B3LYP predicts that Sn2SeTe (space group Cm) has a computed band-gap energy of 1.20 eV.